Q: What does SCAN+rVV10 give for SnRuSc$_2$ (space group P4/mmm, No. 123)?
A: The Fermi velocity averaged over the Fermi surface is 5.622 10⁵ m/s.

Task: estimate the hybrid DFT (HSE06) result for ZnPtSrBa (space group R3m, No. 160) (remark: doubtful).
Answer: Fermi velocity averaged over the Fermi surface 4.206 10⁵ m/s

Task: estimate the DFT-PBEsol result for Pd3Ag (space group Pm-3m) (remark: doubtful).
Answer: Fermi velocity averaged over the Fermi surface 3.127 10⁵ m/s

Task: estimate the DFT (r2SCAN) result for Pt$_2$NbMg (space group P4/mmm, No. 123) (remark: doubtful).
Answer: Fermi velocity averaged over the Fermi surface 6.233 10⁵ m/s

Task: estimate the DFT-PBEsol result for GaAu$_2$Zr (space group Fm$\bar{3}$m, No. 225).
Answer: Fermi velocity averaged over the Fermi surface 7.181 10⁵ m/s, elastic modulus C$_{11}$ 142.5 GPa, elastic modulus C$_{12}$ 146.1 GPa and elastic modulus C$_{44}$ 31.65 GPa

Task: estimate the mTASK result for CuAu$_3$ (space group Pm$\bar{3}$m, No. 221).
Answer: Fermi velocity averaged over the Fermi surface 10.30 10⁵ m/s

Q: What does DFT-PBEsol give for TbTl3 (space group Pm-3m) (remark: not the ground state; doubtful)?
A: The Fermi velocity averaged over the Fermi surface is 1.856 10⁵ m/s and the spin polarisation in the vicinity of the Fermi level is -77.08 %.

Task: estimate the DFT-PBEsol result for HfN (space group P63/mmc) (remark: doubtful).
Answer: Fermi velocity averaged over the Fermi surface 5.067 10⁵ m/s

Q: What does TASK give for RuWNbTa (space group F$\bar{4}$3m, No. 216)?
A: The Fermi velocity averaged over the Fermi surface is 4.097 10⁵ m/s.

Q: What does OFR2 give for IrRuZrSc (space group F$\bar{4}$3m, No. 216) (remark: doubtful)?
A: The Fermi velocity averaged over the Fermi surface is 3.676 10⁵ m/s.

Task: estimate the HSEsol result for InTi (space group Pmma, No. 51) (remark: doubtful).
Answer: Fermi velocity averaged over the Fermi surface 3.330 10⁵ m/s

Q: What does r2SCAN+SOC give for In$_3$Te (space group P4/mmm, No. 123)?
A: The Fermi velocity averaged over the Fermi surface is 9.329 10⁵ m/s.